Hf2Zr2S7Te in Pm, no. 6, vanadium on the Zr site (next to 4 S and 2 Te), 1-in-4 replacement by r²SCAN+D3(BJ) => degree of spin polarisation around E_F 59.04 %
Sr2LaTe3 (10-10) surface in P-3m1, no. 164, 11.9 Å thick film by HSE06 => calculated band-gap energy 0.0 eV
Zr5Se4 (110) surface in I4/m, no. 87, 14.6 Å thick film by BEEF-vdW => average DOS within approximately ±0.2 eV of the Fermi level 0.574 states/eV per atom
Cd4ZnSSe4 in R3m, no. 160 by PET-MAD-S 1.6 (machine-learned potential) => lowest Γ-point phonon frequency excluding acoustic modes (imaginary reported as negative) 25.32 cm^-1
Sr2As in I4/mmm, neutral As interstitial, 30-atom cell, As-rich by r2SCAN (remark: doubtful) => formation energy -1.1 eV
ZnHg2SSe2 in Cmc21, no. 36 by PET-MAD-S 1.6+D3(BJ) (machine-learned potential) => Debye temperature from elastic constants 178.7 K
Ba3As2S8 in P-3m1 by r2SCAN => cell volume per atom 27 Å^3/atom
Rh2Zn4GeSi in P-6m2, no. 187, neutral vacant Rh site (Va_Rh) (next to 3 Ge and 8 Zn), 32-atom cell, chemical potentials of the pure elements by HSE06 (remark: doubtful: it includes the strain energy of another functional's geometry) => formation energy 2.7 eV
Cs2HgClBr3 (100) surface in Immm, no. 71, 13.6 Å thick film by r2SCAN => IP 5.6 eV
inverse spinel diiron nickel tetraoxide in Imma, no. 74, Ga on the Ni site (Ga_Ni), 1-in-4 replacement by r²SCAN+rVV10 => net spin magnetisation per cell 45 μB, maximum local spin moment 3.999 μB
Pb5SnS6 (010) surface in C2/m, no. 12, 12.5 Å thick film by r2SCAN => electron affinity 3.1 eV
SnPtSe4 in C2/m, no. 12, two-dimensional crystal, 2 monolayers by r²SCAN+rVV10 => mean nearest-neighbour (NN) spacing 2.552 Å, out-of-plane distance between the outermost atoms 8.970 Å, average spacing between adjacent layers 5.958 Å